Simulation summary

| compound | space group | case | method | remark | result |
|---|---|---|---|---|---|
| MgAg₂La(110) surface | #225 | 10.1-Å-thick slab | GGA-PBE | - | vacuum work function 2.74 eV |
| In₄PAs₃ | #38 | - | r²SCAN | - | theoretical widest gap in the density of states around E_F 0.278 eV; theoretical energy separation between the highest filled and lowest empty states 0.278 eV |
| alpha-cristobalite-like carbon dioxide(001) surface | - | 4.2-Å-thick slab | PBE+D4 | doubtful: it includes the strain energy of another functional's geometry | surface energy γ -0.45 J/m2 |
| Ge₇C | #215 | - | DFT-LDA | - | compression modulus 89 GPa |
| SnSTe | F-43m | (001) surface, 5.6 Å film | PET-MAD-S 1.6 (machine-learned potential) | - | surface energy γ 0.24 J/m2 |
| Mg2ZnO3 | P2/m | - | DFT-LDA | - | length of lattice vector a 5.122 Å; b-axis lattice constant 2.962 Å; c-axis length 7.243 Å |
| VPdNi | #44 | - | GGA-PBEsol | - | DOS near E_F (about ±0.2 eV) 0.914 states/eV per atom; average Fermi velocity 3.277 10⁵ m/s |
| NiCoO2 | R-3m | (11-20) surface, 7.0 Å film | GGA-PBE | - | DOS near E_F (about ±0.2 eV) 0.698 states/eV per atom |
| TiRuO₄ | #113 | neutral missing Ru atom (V_Ru), pure-element reservoirs, 24-atom supercell | SevenNet-0 (machine-learned potential) | - | defect formation enthalpy ΔH_f 3.51 eV |
| 4H diamond (carbon) | #194 | (0001) facet, slab thickness 12.4 Å, H-passivated | PW91 | - | E_surf with the bulk solid and H₂ molecules as reference states -1.059 J/m2 |
| TiMoN | #157 | neutral missing N atom (V_N) (site 2 of 2), supercell of 27 atoms | GGA-PBE | - | DOS near E_F (about ±0.4 eV) 0.582 states/eV per atom |
| TaWSe₄ | #12 | two-dimensional crystal, 2-layer stack | rVV10 | - | vacuum work function 5.46 eV |